Simulation summary

Crystal & Space group & Functional & Remark & Energy of mixing from Mg3S2Se and Mg3S2Te in the Cm structure [meV/atom] \\
\hline
Mg6S4TeSe & No. 1 & HSEsol & doubtful: it includes the strain energy of another functional's geometry & 0.214 \\